Computed values

compound	case	theory	remark	result
an extra Ag atom in hydrogenated amorphous silicon carbonitride (SiCN:H) with 21% H	mean over cells' lowest sites	DD-PBE0 on r2SCAN geometries	not checked against measurements; the glass is a bond-switching model; the guest binds to a flaw of the glass in some cells	charge-state transition level (+/-) referenced to the VBM 2.31 eV
2H-WSe₂:F (P63/mmc, [F] = 3.2×10²⁰ cm⁻³, 1% of Se sites)	bulk layered material, dopants in the neutral charge state, periodically repeated, pristine-host r2SCAN+rVV10 cell, Cs (m) point symmetry at the dopant site, without SOC	LAK on r2SCAN+rVV10 geometries	not checked against measurements; another form is close in energy, and other methods may prefer it	EV(doped) − EV(undoped) with the host cores aligned -0.003 eV; fraction of spectral weight preserved at the valence band edge 99 %; fluorine character of the valence band edge 0.1 %; energy of the minority-spin valence band edge relative to the majority-spin edge 0.010 eV; doping-induced conduction band edge shift (aligned at the host cores) 0.001 eV; conduction-band-edge spectral weight after doping 94 %
In-Ga-Zn oxide (amorphous, 1:4:1 metal atomic ratio)	O atom (neighbours Ga at 1.88 Å (which has 4 O), Ga at 1.90 Å (4 O), Ga at 1.95 Å (2 O); 3.16 Å from the defect) at an O vacancy holding one H (charge -1; as H on metal; the missing O was bonded to 3 Ga; nearest metals Ga at 1.5 Å, Ga at 2.1 Å, Ga at 2.4 Å, Ga at 3.7 Å and Ga at 3.8 Å)	HSE06 ΔSCF on r2SCAN geometries	not checked against measurements; a learned potential made the glass; metals trap two of the electrons, and in HSE06 such forms are almost never as stable as charge +1; without the cell's charged background, about 0.2 eV higher per unit of positive charge	ΔBE(O 1s) relative to the O mean in the defect-free film 0.16 eV
Ge(100)-(2×1), with one H on each dimer atom	band of the symmetric N-C stretch of CH3 bonded to N (one mode per cell) at the reacting site after the step Ge-H* + SiMe3(NMe2) → Ge-NMe2* + SiHMe3, 1.3 nm² cell	DFT (PBEsol)	not checked against measurements; the product may have lower forms	integrated IR absorption intensity per cell, polarised along the surface normal 17 km/mol
amorphous InGaO_x (In/Ga = 2/1)	Ga atom (bonded to 5 O at 1.86 to 2.06 Å), pristine, quenched model 3	DFT (r2SCAN)	such values missed their lab check; a learned potential made the glass	quadrupole interaction constant C_Q of the ⁷¹Ga nucleus 25.8 MHz; quadrupolar asymmetry parameter ηQ 0.53
4H-SiC	fluorine-on-carbon substitution next to a phosphorus-on-carbon substitution, 4H polytype, charge +1, spin 1/2, on the quasi-cubic site of C and the quasi-cubic site of C, about C1 symmetry, nucleus: Si with 3 C at 1.86 to 1.88 Å, with the most spin	DD-PBE0 on HSE06 geometries	the isotropic part lacks core polarization	²⁹Si isotropic hyperfine coupling constant -357 MHz; A_dip(²⁹Si) (A∥ = A_iso + 2A_dip) -53.0 MHz
α-cristobalite SiO₂(101) slab with 4.9 single Si–OH groups per square nanometer of surface	reaction Al-O-H* + LaCp3 → Al-O-La(C5H5)2* + CpH (next cycle's ligand exchange; following O-H* + AlMe3 → O-AlMe2* + CH4 and then O-AlMe2* + H2O → O-AlMe(OH)* + CH4 and then O-AlMe(OH)* + H2O → O-Al(OH)2* + CH4; the grafted Al is bonded to one O and one OH of the surface), cell area 1.63 nm²	rev-vdW-DF2//r2SCAN+rVV10	r2SCAN+rVV10 missed its lab check on barriers; the reference surface relaxed to a lower form; the starting fragment isn't quite the equation's	forward barrier from the adsorbed state 0.41 eV; ΔETS (vs. separated reactants) -1.01 eV; activation barrier for the reverse reaction, starting from the adsorbed products 0.60 eV; overall barrier for reaction and desorption, taken as the largest uphill energy difference from any earlier to any later state 0.82 eV
[Au(SO₄)(H₂O)₃]⁺(aq) + SO₄²⁻(aq) ⇌ [Au(SO₄)₂(H₂O)₂]⁻(aq) + H₂O	ligand, in any protonation state: sulfate	PBE0-D3(BJ)/SMD//B3LYP-D4 with 12 explicit outer waters	the same calculation in ωB97M-V/SMD missed its lab check; the method's mean absolute error on like measurements is 3.3 log units	log10 of the association constant at 25 °C 0.6